First-principles data

## Cr$_{2}$Pd$_{2}$AgAu$_{3}$ [Fmmm]
r²SCAN+rVV10 results
atomic volume: 15.9 Å³ per atom

## HfWO$_{5}$ [C2/m], +1% [001] uniaxial strain
PBEsol results
computed E$_{g}$: 1.88 eV

## Sc$_{4}$N$_{2}$Te$_{3}$ [Pnma], -3% [100] uniaxial strain
GW (G0W0@PBE) results
computed E$_{g}$: 2.09 eV

## MgNa$_{2}$SnSe$_{4}$ [I$\bar{4}$], same cell size and shape as MgAg$_{2}$SnSe$_{4}$
HSE06 results
CBM effective mass: 0.30 m₀

## CTl$_{4}$Cl$_{6}$O [R3m]
HSE06 results
computed E$_{g}$: 1.81 eV

## ZrNbO$_{4}$ [I$\bar{4}$m2]
PBEsol results
electronic density of states near the Fermi level (within about 0.2 eV): 0.762 states/eV per atom

## ordered AlP$_{0.4}$As$_{0.2}$Sb$_{0.4}$ [R3m], ordered, space group R3m, 21% unlike pairs
PET-MAD-S 1.6 (machine-learned potential) results
G$_{Hill}$: 35.87 GPa
Hill-averaged Young's modulus: 90.57 GPa
C11: 114.6 GPa
C12: 39.43 GPa
C13: 32.80 GPa
C33: 133.4 GPa

## Ni$_{12}$AlSi$_{3}$ [P4/mmm], +1.5% [001] uniaxial strain
PET-OMat-S (machine-learned potential) results
total energy per atom referenced to zero strain: 1.451 meV/atom
uniaxial normal stress (compression negative): 2.906 GPa

## PtAg [R$\bar{3}$m], at 5 gigapascals
OFR2 results
electronic density of states near the Fermi level (within about 0.2 eV): 0.664 states/eV per atom
average Fermi velocity: 5.433 10⁵ m/s

## NbVTi4Si2C8 [Pm]
HSEsol results
computed E$_{g}$: 0.00 eV

## RuI$_{3}$ (ruthenium(III) iodide) [C2/m]
optB86b-vdW results
electronic density of states near the Fermi level (within about 0.2 eV): 1.227 states/eV per atom
spin polarization P close to the Fermi level: -18.57 %
largest local spin magnetic moment μ$_{spin}$: 0.393 Bohr magnetons

## Mn$_{3}$FePd$_{4}$ [P2/m]
PBEsol+DMFT results
maximum long-time d-shell magnetic moment in the paramagnetic phase: 3.928 Bohr magnetons
instantaneous d-shell moment (maximum over sites): 4.019 Bohr magnetons

## Ba2CaTe3 [P-3m1]
OFR2 results
computed E$_{g}$: 1.62 eV

## SrAg2SiO3Se [P1]
GW (G0W0@r²SCAN) results
computed E$_{g}$: 2.26 eV

## Ru$_{2}$CuNiAl$_{4}$ [P4mm]
HSE06 results
bulk elastic modulus: 174 GPa

## GeSi$_{13}$ [Cm], -0.8% [010] uniaxial strain
HSE06@PBE results
computed direct band gap: 1.282 eV